- non-crystalline InGaZnO4 formed by cooling at 270 kelvin per picosecond, O atom (bonded to 3 Ga; 3.93 Å from the defect) at interstitial H (charge +1; as a hydroxyl; nearest metals Ga at 2.3 Å, Ga at 2.5 Å, In at 3.2 Å, Ga at 3.4 Å and In at 3.5 Å): HSE06 on r2SCAN geometries (remark: such values missed their lab check; a learned potential made the glass; includes a lasting rearrangement of the glass) quadrupole coupling C_Q of ¹⁷O 6.54 MHz
- the gas-phase dissociative ionization e⁻ + Rh(acac)(CO) → Rh(acac)⁺ + CO + 2 e⁻, acac: acetylacetonato: ωB97M-V//ωB97X-D3(BJ) (remark: not checked against measurements) thermochemical threshold energy at 0 K 8.99 eV
- pristine CoSi2(111) terminated by a complete Si–Co–Si triple layer, C atom (in C2H8NSi; bonded to 3 H and N; one of 2 alike) of reacted SiH3(NMe2) (split into C2H8NSi (on Co and Si) and H (on Co and Si)), at a coverage of 0.91/nm²: r2SCAN+rVV10 (remark: other products may be lower) bond length C-H 1.09 Å, bond length C-N 1.48 Å, height above the adsorbate-free surface's top heavy atom 2.8 Å
- HfCl4 adsorbed on the clean GaP(110) surface, undissociated, 0.80 molecules/nm²: r2SCAN+rVV10 (remark: this method missed its lab check) adsorption energy (negative if bound) -1.47 eV
- Ga2O3 in the amorphous state, O atom (bonded to 3 Ga; 2.96 Å from the defect) (the higher in coupling of 2 such) at an O vacancy (charge 0; the missing O was bonded to 3 Ga; nearest metals Ga at 1.3 Å, Ga at 1.7 Å, Ga at 3.0 Å, Ga at 3.2 Å and Ga at 3.3 Å): r2SCAN meta-GGA (remark: such values missed their lab check; a learned potential made the glass; includes a lasting rearrangement of the glass) quadrupole coupling C_Q of ¹⁷O 5.81 MHz, field-gradient asymmetry η 0.64
- amorphous Al2O3 with 7.2×10¹⁴ OH/cm², reaction Mo(C6H6)2 → Mo(C6H6)* + C6H6 at a full inhibitor layer of (dimethylamino)trimethylsilane (bound by SiMe3(NMe2) + H* → SiC3H9* + C2H7N; 2.7 per nm²), less one molecule per cell,, 1.11 nm² of surface per supercell: r2SCAN+rVV10 (remark: not checked against measurements; from a constrained structure, not a true saddle; one patch of a glass that a learned potential made; the slab has a lower form; the true top may be higher) activation barrier (from the adsorbed state) 1.44 eV
- Sr-doped polar orthorhombic HfO2 (Pca2₁) with Sr on 3.12% of cation sites and charge-compensating vacancies on 1.56% of O sites, film constrained in plane to the (111) net of the polar phase, biaxially strained by +2%, own lowest-energy orientation, alloy modeled by one Hf31SrO63 SQS: r2SCAN+rVV10 mean Bader charge of Sr 1.59 e, mean Bader charge of Hf 2.73 e, mean Bader charge of O -1.37 e
- ionizing collision of an electron with a free LaCl3(OH2) molecule producing LaCl2(OH2) + Cl⁺ + 2e: B2GP-PLYP-D3(BJ)//ωB97X-D3(BJ) (remark: not checked against measurements) thermochemical threshold energy at 0 K 18.41 eV